Formula & Symmetry & observed & Theory & Remark & Result \\
\hline
thorium silicide ThSi & Pnma & formation enthalpy -126 kJ/mol (298 K) & optB88-vdW & doubtful: it includes the strain energy of another functional's geometry & formation energy -0.7 eV/atom \\
zinc-blende PbSe & - & - & GFN1-xTB (tight binding) & - & energy relative to the Pm-3m structure -28.17 meV/atom \\